According to PBE0-D3(BJ), gaseous Ti(NH2)(NMe2)3 has a shortest Ti-N distance (centre to ligand) of 1.893 Å, a longest Ti-N distance (centre to ligand) of 1.921 Å, an intrinsic atomic orbital charge on the central Ti of 1.34 e and a Bader charge on the central Ti of 2.13 e.
At the CCSD(T)//ωB97X-D3(BJ) level, the gas-phase dissociative ionization e⁻ + BMe2(AsH3) → BMe(AsH3)⁺ + CH3 + 2 e⁻ (remark: not checked against measurements; the neutral has a lower form) shows a thermochemical threshold energy at 0 K of 10.10 eV.
At the rev-vdW-DF2 level, the band of the antisymmetric C-H stretch of CH3 bonded to C (6 modes per cell) at the reacting site after the step N-H* + Hf(NEtMe)4 → N-Hf(NEtMe)3* + HNEtMe on AlN(10-10), with one NH2 on each top Al and one H on each top N (0.9 nm² cell) (remark: the product may have lower forms) shows a harmonic wavenumber (intensity-weighted mean) of 3010 cm-1.
At the DFT (PBEsol) level, Sc substituting for Ru at the basal ⟨a⟩ edge dislocation in Ru [P63/mmc, #194] (slip vector 1/3⟨11-20⟩, slip plane (0001), line sense along ⟨1-100⟩, linear defect density 1 per 9.3 Å) shows a distance from Sc to its nearest atom (at the core) of 2.56 Å, a Löwdin charge of Sc (at the core) of 0.33 e, a distance of its best site from the core's centre of 1.8 Å and an excess Voronoi volume of its best site in the clean core of 8.9 %.
According to r²SCAN-D4//ωB97X-D3(BJ), the gas-phase dissociative ionization e⁻ + Ti(NEtMe)3 → Ti(NEtMe)2 + NEtMe⁺ (rearranged) + 2 e⁻ (remark: not checked against measurements) has a thermochemical threshold energy at 0 K of 8.69 eV.
According to ωB97X-D3(BJ), gaseous SiCl3(OPh) (name: trichloro(phenoxy)silane) has a Hirshfeld charge on the Si atom of 0.41 e, a least positive Hirshfeld charge on one Cl atom of -0.10 e, a most positive Hirshfeld charge on one Cl atom of -0.09 e and a Hirshfeld charge on the phenoxo ligand of -0.13 e.
According to DFT (r2SCAN), the Frank partial of vacancy type in GaP [F-43m] (Burgers vector 1/3⟨111⟩, line along ⟨110⟩, fault plane (111), core structure: 5/7 ring, with every atom fourfold, dipole array with cores 16 Å apart) (remark: not checked against measurements) has a lowest change in an atom's Voronoi volume from the bulk (at the Ga core) of -8.9 % and a highest change in an atom's Voronoi volume from the bulk (at the Ga core) of 11.6 %.
According to optB88-vdW//rev-vdW-DF2, the ring-opening step cyclo[CH(O)CHCHCHCH]* -> CHCHCHCHCHO* on the Co(0001) surface (remark: the same calculation in rev-vdW-DF2 missed its lab check) has an activation barrier from the adsorbed reactant of 0.46 eV.
At the transition-state theory on HSE06-D3(BJ)//r²SCAN+rVV10 level, the reaction [C4H9O3P]H* + Ru(EtCp)2 → [C4H9O3P]Ru(EtCp)* + EtCpH (Ru(EtCp)2 = bis(ethylcyclopentadienyl)ruthenium) at a full inhibitor layer of butylphosphonic acid (bound by BuPO3H2 + H* → PC4H10O3* + H2; 5.1 per nm²), less one molecule per cell, on Si(100)-(2×1):H with one H per dimer atom (A = 1.18 nm², P = 10 Pa) (remark: not checked against measurements; a higher saddle may lie on the way; with estimated vibrations) shows a log10 of the net rate per site in s⁻¹, ignoring competing reactions (150 °C) of -47.2, a log10 of the net rate per site in s⁻¹, ignoring competing reactions (250 °C) of -38.8 and a log10 of the net rate per site in s⁻¹, ignoring competing reactions (350 °C) of -33.1.
According to DFT (r2SCAN), Th at the Σ9 (114)[1-10] symmetric tilt grain boundary in fcc Ir (one solute atom per 1.25 nm²) (remark: only its sign was checked against measurements; the parted cell's thin grains changed as it relaxed) has a Rice-Wang change in the work of separation per solute atom (negative if embrittling) (solute at its most stable site on either fracture surface) of -1.75 eV and a change in the work of separation per area (solute at its most stable site on either fracture surface) of -0.22 J/m².
At the rev-vdW-DF2 on r²SCAN+rVV10 geometries level, one manganese atom on free-standing graphene with a single carbon vacancy whose 3 rim atoms are replaced by nitrogen (remark: not checked against measurements; assumes that the spin changes freely; leaving the opening costs more) shows a barrier to pass through the sheet from where it lands of 1.78 eV.
According to transition-state theory on r²SCAN+rVV10, the reaction Ge2H6(g) + Cl* → GeH3* + GeH3Cl(g) (exchange with a surface group; the two bonds swap partners) at a surface Ge atom next to Si on Cl-passivated Si(001)-(2×1) (slab model with a 2.36 nm² lateral cell) (remark: not checked against measurements; a lower path may exist) has a log10 of the rate of crossing the barrier in s⁻¹ (from the gas at 1 Torr, per free site, 400 °C) of -13.3, a log10 of the rate of crossing the barrier in s⁻¹ (from the gas at 1 Torr, per free site, 600 °C) of -9.9, a log10 of the rate of crossing the barrier in s⁻¹ (from the gas at 1 Torr, per free site, 800 °C) of -7.7, a log10 of the rate of crossing the barrier in s⁻¹ (from the gas at 1 Torr, per free site, 1000 °C) of -6.2 and a log10 of the rate constant of crossing the barrier in s⁻¹ (from the adsorbed state, 400 °C) of -4.3.
According to DFT (PBEsol), ilmenite AgTaO3 (at equilibrium lattice parameters) (remark: not checked against measurements; the ilmenite-type cell's phonons weren't tested) has an energy relative to the perovskite phase of 54.2 meV per formula unit.
At the a collision-limit estimate on PBE0-D3(BJ) level, the gas-phase reaction ZnMe(NEt2) → ZnMe + NEt2 (remark: not checked against measurements) shows a log10 of an upper bound on the high-pressure rate constant in s⁻¹ (200 °C) of -12.5, a log10 of an upper bound on the high-pressure rate constant in s⁻¹ (300 °C) of -7.1 and a log10 of an upper bound on the high-pressure rate constant in s⁻¹ (400 °C) of -3.3.
According to r²SCAN+rVV10//rev-vdW-DF2, hydrogen-assisted abstraction MoO2Br2* + H* → MoO2Br* + HBr* on Mo(110) precovered with 5.3 H per nm² (slab area 1.12 × 10⁻¹⁴ cm² per cell) (remark: the same calculation in rev-vdW-DF2 missed its lab check on clean surfaces' barriers; it may split as it lands; no saddle, and the path may rise further) has an energy of the proposed path's top above the separately adsorbed reactants of 2.65 eV.
According to DFT (r2SCAN), an O atom (bonded to 2 Ga and 1 Zn; 3.30 Å from the defect) at interstitial H (charge -1; as H on metal; nearest metals Zn at 1.6 Å, In at 2.0 Å, Ga at 2.9 Å, Ga at 3.1 Å and In at 3.3 Å) in amorphous InGaZnO4 with a low mass density of 5.24 g cm⁻³ (remark: not checked against measurements; a learned potential made the glass; usually not the lowest form at this charge; without the cell's charged background, about 0.2 eV higher per unit of positive charge; with the core hole its sign may differ) has an initial-state O 1s binding-energy shift (relative to its element's mean in the defect-free film) of 0.05 eV and an initial-state O 1s binding-energy shift (relative to the same atom without the defect) of 0.03 eV.
According to hybrid DFT (HSE06), oxygen vacancy (V_O) close to the interface between amorphous SiO2 and amorphous InGaZnO4 (1.6 Å into the amorphous SiO2 from interface 1, total charge +2, reaction: H in the O vacancy + H on a nearby anion → the vacancy + H2) (remark: one path at one site in one model; an end point may not be fully relaxed; may include a change elsewhere in the stack; more than one step, with one saddle converged; not checked against measurements) has a reverse barrier of 0.20 eV.
According to r²SCAN ΔSCF, Sb on Hf's site in HfZrO4 [Pc] (polar orthorhombic phase, Hf and Zr in alternate (001) planes, charge -1, atom: O with 2 Zr at 2.09 to 2.20 Å, 1 Hf at 2.10 Å and 1 Sb at 2.56 Å, 2.6 Å from the defect) (remark: such values missed their lab check) has a core-level O 1s binding-energy shift (relative to the same site in the perfect crystal) of -0.77 eV, a core-level O 1s binding-energy shift (relative to the mean over O's sites in the perfect crystal) of -0.54 eV, an initial-state part of the O 1s shift (relative to the same site in the perfect crystal) of -0.57 eV and a final-state (screening) part of the O 1s shift (relative to the same site in the perfect crystal) of -0.20 eV.
At the rev-vdW-DF2 with spin-orbit coupling level, a 5-layer stack of BN in Ab Ca Bc Ca Ac stacking (stacking listed bottom to top, anions in uppercase) (remark: not checked against measurements) shows a valence band maximum relative to the vacuum above (at K) of -5.950 eV, a share of the valence band maximum on layer 1 from the bottom of 0.00 %, a share of the valence band maximum on layer 2 from the bottom of 0.00 %, a share of the valence band maximum on layer 3 from the bottom of 100 %, a share of the valence band maximum on layer 4 from the bottom of 0.00 % and a share of the valence band maximum on layer 5 from the bottom of 0.00 %.
At the rev-vdW-DF2 level, the reaction SiHCH3* → SiCH3* + H* on Si-terminated TiSi(210) (axes b < c < a) shows a Si-H distance in the transition state (breaking bond) of 2.11 Å, a magnitude of the transition state's imaginary frequency (rigid slab) of 448 cm-1, a net Bader charge on the adsorbate in the transition state of -0.62 e and a zero-point correction to the forward barrier of -0.10 eV.
According to B3LYP-D4/C-PCM, the first intermediate in the aqueous cleavage of the Si-Si bond of SiH(SiH3)(OH)-SiH3 (a cluster model of silicon) by HF2⁻ (3 further explicit waters, etchant at 1 mol/L, associative path; at this point: adduct) has a Si-Si distance (bond to the leaving group) of 2.357 Å, a Si-F distance (new bond) of 1.886 Å and an angle between the new bond and the bond to the leaving group of 87 degrees.
At the r²SCAN+rVV10 level, a T-phase (P42/nmc) HfO2 (001) film with 6 layers of metal ions and vacuum on both sides (Miller indices referred to a 3.6 × 3.6 × 5.2 Å cell, 4 H2O adsorbed per 25 Å² surface cell on each side) (remark: not checked against measurements; the film left that phase as it relaxed, and what it became depends on the search; some molecules are loosely bound and turn easily; sensitive to the arrangement of H; the k-mesh can miss a band edge) shows an ionisation energy (face with the higher vacuum level) of 7.02 eV, an ionisation energy (face with the lower vacuum level) of 5.75 eV, an electron affinity (face with the higher vacuum level) of 2.26 eV, an electron affinity (face with the lower vacuum level) of 0.99 eV and a calculated band gap (counting any surface states) of 4.8 eV.
According to scalar-relativistic r²SCAN, the Ni + Y system (two neutral atoms in free space) (lowest electronic state found, relative to the separated-atom limit) (remark: not checked against measurements) has an interaction energy (2 Å apart) of -2.740 eV.
At the rev-vdW-DF2 level, splitting of chemisorbed AlH3Cl into adsorbed AlH2Cl and a hydrogen adatom on Al-terminated RuAl(100) shows a Al-H distance in the transition state (breaking bond) of 3.84 Å, a magnitude of the transition state's imaginary frequency (rigid slab) of 100 cm-1, a net Bader charge on the adsorbate in the transition state of -1.22 e and a zero-point correction to the forward barrier of -0.09 eV.
At the ωB97M-V without VV10//ωB97X-D3(BJ) level, gaseous RuCpEt(CO) (name: carbonyl(cyclopentadienyl)(ethyl)ruthenium) (remark: not checked against measurements) shows a mean static electronic polarizability of 18.6 Å³.
According to CCSD(T)//ωB97X-D3(BJ), the gas-phase dissociation RhMeF → RhF + CH3 (remark: not checked against measurements) has a bond dissociation energy at 0 K of 2.25 eV.
At the r²SCAN+rVV10 level, the reaction Si-CH3 + NH3 → Si-NH2 + CH4 of one molecule with one Si-CH3 bond in low-k organosilicate glass (SiCOH) with a 2:3 CH3:Si ratio (Si27C18O45H54 supercell) (product geometry after breaking one typical 1.83 Å bond that joined the target Si (neighbors: 3 O, 1 C) to the leaving C (neighbors: 3 H, 1 Si, angles to this bond 108°, 111° and 113°)) (remark: the glass is a bond-switching model) shows a Bader charge of the attacked Si of 3.23 e and a Bader charge of the molecule's N of -1.65 e.
At the ωB97M-V/SMD//B3LYP-D4 level, the second intermediate in the aqueous cleavage of the B-O bond of B(OH)2-OSi(OH)3 (a cluster model of borosilicate glass) by HF with acetic acid (3 further explicit waters, etchant at 1 mol/L, its parts already together, associative path; at this point: adduct) shows a B-O Wiberg bond order (bond to the leaving group) of 0.84, an intrinsic atomic orbital charge on the central B of 0.98 e, an intrinsic atomic orbital charge on the leaving O of -0.90 e and a B-F Wiberg bond order (new bond) of 0.73.
At the r²SCAN + a Boltzmann size-effect model level, LaCu2 [P6/mmm, #191] ((10-11)-oriented single crystal, current direction [-12-10], completely diffuse boundary scattering at the surfaces) (remark: not checked against measurements; its bulk resistivity comes from a calculation that missed its lab check) shows a square-wire resistivity at 295 K (5 nm wide) of 31.6 μΩ cm, a square-wire resistivity at 295 K (10 nm wide) of 24.1 μΩ cm and a square-wire resistivity at 295 K (20 nm wide) of 20.2 μΩ cm.
At the B2GP-PLYP-D3(BJ)//ωB97X-D3(BJ) level, the gas-phase dissociative ionization e⁻ + GaH2(OH) → GaH(OH)⁺ + H + 2 e⁻ (remark: not checked against measurements) shows a thermochemical threshold energy at 0 K of 10.51 eV.
According to r²SCAN+rVV10, one Sb atom on free-standing single-layer 1H-MoS2 with a lone substitutional Re on one Mo position (remark: this method missed its lab check; may not be converged; a lower state that displaces an atom of the sheet isn't counted) has a binding energy (at its deepest site, against the free atom, positive if bound) of 0.70 eV, an energy relative to bulk Sb (at its deepest site) of 2.09 eV and an energy relative to an adatom on the pristine sheet (at its deepest site) of -0.42 eV.
According to PBE0-D3(BJ), gaseous AlBr3(AsH3) has a Al-Br distance (centre to ligand) of 2.263 Å, a Al-As distance (centre to ligand) of 2.572 Å, an intrinsic atomic orbital charge on the central Al of 0.67 e and a Bader charge on the central Al of 2.32 e.